Simulation summary

| Compound | Space group | System | Theory | Remark | Result |
|---|---|---|---|---|---|
| BaSrPb2Sb2O | #44 | - | SevenNet-0 (machine-learned potential) | - | V/N 31.1 Å³ per atom |
| Ba2CrNbS6 | #225 | - | MS1 | not the ground state | formation energy -1.42 eV per atom |
| hexagonal Al4SiC4 | - | +3% axial strain in the [1-100] direction | AM05 | - | total energy per atom referenced to zero strain 9.568 meV per atom; uniaxial stress (+ tensile, − compressive) 9.039 GPa |
| NiCu3In2 | P-3m1 | +2.4% biaxial strain in the (10-10) plane | DFT-HSE06 | - | V/N 14.9 Å³ per atom |
| Au2ZnSiO4 | #82 | - | DFT-PBEsol | - | calculated VBM–CBM gap 0.00 eV |
| Ti2ZnSi | P4/mmm | - | DFT-PBEsol | - | N(E) within ~0.2 eV of E_F 0.660 states/eV per atom; average Fermi velocity 3.705 10⁵ m/s; Voigt–Reuss–Hill shear modulus 43.58 GPa; polycrystalline Young's modulus (Hill) 117.7 GPa; elastic constant C11 225.9 GPa; elastic constant C12 76.24 GPa |
| ScZn3GaO6 | #160 | - | DFT (LDA) | - | formation energy -2.35 eV per atom |
| LaFeF6 | #225 | biaxial ε_∥ = +0.8%, (110) plane | DFT-HSE06 | - | D_calc 3.275 g/cm3; mean nearest-neighbor separation 1.989 angstrom; minimum distance from Fe to its nearest neighbors 1.936 angstrom; largest Fe–ligand distance in the first coordination shell 1.949 angstrom; strain along the (110) plane normal -0.790 % |